Calculated properties

At the DFT-PBEsol level, vacancy-ordered double perovskite Cs2WCl6 in Fm-3m shows a DOS within ~0.2 eV of EF of 1.352 states/eV per atom. According to PBEsol+SOC, WGeSi(001) surface in Cmcm (11.5 Å film) has a DOS within ~0.2 eV of EF of 0.596 states/eV per atom. At the DFT-PBE level, a (001) surface slab of TiSi (about 10 Å thick) shows a DOS within ~0.2 eV of EF of 0.872 states/eV per atom. At the DFT (LDA) level, the (0001) surface of hcp Ru in P63/mmc (8.6 Å film) shows a DOS within ~0.2 eV of EF of 1.265 states/eV per atom. At the DFT-PBEsol level, Heusler AlRu₂Ti(110) surface in Fm3̄m (4.3 Å film) shows a DOS within ~0.2 eV of EF of 1.127 states/eV per atom. According to DFT-PBEsol, the (100) surface of CaAgCoAs2 in I-4m2 (4.1 Å film) has a DOS within ~0.2 eV of EF of 0.609 states/eV per atom. According to DFT (LDA), an ultrathin sheet of SnHgSe₃ in P3m1 (1 layer) has a DOS within ~0.2 eV of EF of 0.371 states/eV per atom. According to DFT (r2SCAN), SnSi₄C₃Ge₂(112̄0) surface in R3m (5.3 Å film) has a DOS within ~0.2 eV of EF of 0.198 states/eV per atom.